Simulation summary

With transition-state theory on r²SCAN+rVV10 (no better than guessing on published processes), we obtain for the initial uptake of bis(ethylcyclopentadienyl)ruthenium after the inhibitor tris(dimethylamino)(methyl)silane (100 Pa; a layer with a one-molecule gap in each cell wherever it stays, which leaves SiOCH with none) on clean Cu(111) vs. SiOCH modelled as methylated a-SiO2 with 2.8 Si-CH3/nm² and 1.4 OH/nm² (precursor gas at 10 Pa) (remark: this method missed its lab check on sticking probabilities; first steps on ideal surfaces, not a film's selectivity; one patch of a glass that a learned potential made; the slab may have a lower form; this approach missed its lab check on selectivity; uptake on Cu(111) may be too high; uptake on SiOCH may be too high) a log10 of the ratio of the uptake rate on Cu(111) to that on SiOCH at 250 °C of 15.8 and a log10 of the ratio of the uptake rate on Cu(111) to that on SiOCH at 350 °C of 12.6.